At the RPBE on rescaled r²SCAN geometries level, a free-standing (110) nanofilm (thickness 0.72 nm) of scandium trialuminide [Pm3̄m] (5 atomic layers, both faces Al-terminated, with 4.2 F atoms/nm² adsorbed in an ordered layer on the top face) shows a N(EF) per atom of the conductor of 0.492 states/(eV atom).